Computed values

amorphous In-Ga-Zn-O (In:Ga:Zn = 3:1:1), In atom (bonded to 5 O; 3.76 Å from the defect) at an O vacancy (charge +2; the missing O was bonded to 2 In and 1 Ga; nearest metals Ga at 2.1 Å, In at 2.2 Å, In at 2.3 Å, In at 3.2 Å and Zn at 3.3 Å) | HSE06 on r2SCAN geometries (remark: such values missed their lab check, which had only other elements; a learned potential made the glass; includes a lasting rearrangement of the glass) | ¹¹⁵In nuclear quadrupole coupling constant (C_Q): -310 MHz
a-In-Zn-O (cation ratio In:Zn = 1:2), In atom (bonded to 6 O; 2.23 Å from the defect) at an O vacancy with two H 4.3 Å away (charge 0; as two H on metals; the missing O was bonded to 4 In; the metals nearest to the vacant site are In at 2.2 Å, In at 2.7 Å, In at 2.7 Å, In at 2.9 Å and Zn at 3.0 Å) | LAK on r2SCAN geometries (remark: such values missed their lab check, which had only other elements; a learned potential made the glass; includes a lasting rearrangement of the glass) | ¹¹⁵In nuclear quadrupole coupling constant (C_Q): -145 MHz
amorphous In-Ga-Zn oxide (In:Ga:Zn = 2:3:1), In atom (with a share of the trapped electrons; neighbours O at 2.08, 2.16, 2.16 and 2.51 Å; nearest metal Ga at 2.71 Å; 1.9 Å from the defect) at an O vacancy (charge 0; the missing O was bonded to 2 In and 2 Ga; nearest metals In at 1.9 Å, Ga at 1.9 Å, Ga at 2.4 Å, In at 2.4 Å and In at 3.6 Å) | HSE06 on r2SCAN geometries (remark: such values missed their lab check, which had only other elements; a learned potential made the glass) | ¹¹⁵In nuclear quadrupole coupling constant (C_Q): -209 MHz | quadrupolar asymmetry parameter η_Q: 0.49
amorphous In-Ga-Zn oxide (In:Ga:Zn = 1:4:1), In atom (bonded to 6 O; 3.95 Å from the defect) at an O vacancy with one H 3.1 Å away (charge -1; as H on metal; the missing O was bonded to 3 Ga; the metals nearest to the vacant site are Ga at 1.6 Å, Ga at 2.3 Å, Ga at 2.6 Å, Ga at 3.0 Å and Zn at 3.2 Å) | LAK on r2SCAN geometries (remark: such values missed their lab check, which had only other elements; a learned potential made the glass; it may ionize in a larger cell; metals trap two of the electrons, and in HSE06 such forms are almost never as stable as charge +1; includes a lasting rearrangement of the glass) | ¹¹⁵In nuclear quadrupole coupling constant (C_Q): 325 MHz
amorphous In-Ga-Zn oxide (In:Ga:Zn = 4:1:1), In atom (bonded to 6 O at 2.06 to 2.48 Å), defect-free, quenched sample 6 | HSE06 on r2SCAN geometries (remark: such values missed their lab check, which had only other elements; a learned potential made the glass; the sign means little, as η is near 1) | ¹¹⁵In nuclear quadrupole coupling constant (C_Q): -220 MHz
amorphous In-Ga-Zn-O (In:Ga:Zn = 10:1:1), In atom (bonded to 5 O at 2.12 to 2.25 Å), quenched sample no. 5, free of defects | HSE06 on r2SCAN geometries (remark: such values missed their lab check, which had only other elements; a learned potential made the glass) | ¹¹⁵In nuclear quadrupole coupling constant (C_Q): -146 MHz
a-In-Ga-O (cation ratio In:Ga = 1:5), In atom (bonded to 4 O; 3.21 Å from the defect) at interstitial H (charge +1; as a hydroxyl; nearest metals Ga at 2.3 Å, Ga at 2.5 Å, Ga at 2.7 Å, In at 2.9 Å and In at 3.1 Å) | DFT (r2SCAN) (remark: such values missed their lab check, which had only other elements; a learned potential made the glass) | ¹¹⁵In nuclear quadrupole coupling constant (C_Q): -363 MHz | quadrupolar asymmetry parameter η_Q: 0.61
glassy InGaZnO4, In atom (bonded to 4 O and 1 H; to 5 O without the defect; 1.85 Å from the defect) at an O vacancy holding one H (charge -1; as H on metal; the missing O was bonded to 2 In, 1 Ga and 1 Zn; nearest metals In at 1.8 Å, Zn at 1.9 Å, Ga at 2.3 Å, In at 2.6 Å and Zn at 3.0 Å) | DFT (r2SCAN) (remark: such values missed their lab check, which had only other elements; a learned potential made the glass; it may ionize in a larger cell; metals trap two of the electrons, and in HSE06 such forms are almost never as stable as charge +1; the sign means little, as η is near 1) | ¹¹⁵In nuclear quadrupole coupling constant (C_Q): 198 MHz | quadrupolar asymmetry parameter η_Q: 0.97
amorphous In-Ga-Zn oxide (In:Ga:Zn = 5:1:3), In atom (bonded to 6 O; 2.07 Å from the defect) at an O vacancy (charge +2; the missing O was bonded to 2 In and 2 Zn; nearest metals In at 2.1 Å, Zn at 2.4 Å, In at 2.6 Å, Zn at 2.8 Å and Zn at 2.8 Å) | HSE06 on r2SCAN geometries (remark: such values missed their lab check, which had only other elements; a learned potential made the glass; includes a lasting rearrangement of the glass) | ¹¹⁵In nuclear quadrupole coupling constant (C_Q): -281 MHz
a-In-Ga-O (cation ratio In:Ga = 3:1), In atom (bonded to 5 O at 2.03 to 2.23 Å), quenched sample no. 5, free of defects | DFT (r2SCAN) (remark: such values missed their lab check, which had only other elements; a learned potential made the glass; the sign means little, as η is near 1) | ¹¹⁵In nuclear quadrupole coupling constant (C_Q): -250 MHz | quadrupolar asymmetry parameter η_Q: 0.94
amorphous In-Ga oxide (In:Ga = 2:1), In atom (bonded to 5 O; 3.22 Å from the defect) at interstitial H (charge +1; as a hydroxyl; nearest metals Ga at 2.4 Å, In at 2.6 Å, Ga at 2.7 Å, In at 2.7 Å and Ga at 2.8 Å) | DFT (r2SCAN) (remark: such values missed their lab check, which had only other elements; a learned potential made the glass) | ¹¹⁵In nuclear quadrupole coupling constant (C_Q): 341 MHz | quadrupolar asymmetry parameter η_Q: 0.32
amorphous In-Ga-Zn oxide (In:Ga:Zn = 2:1:1), In atom (bonded to 6 O at 2.14 to 2.41 Å), defect-free, quenched sample 8 | DFT (r2SCAN) (remark: such values missed their lab check, which had only other elements; a learned potential made the glass) | ¹¹⁵In nuclear quadrupole coupling constant (C_Q): 218 MHz | quadrupolar asymmetry parameter η_Q: 0.79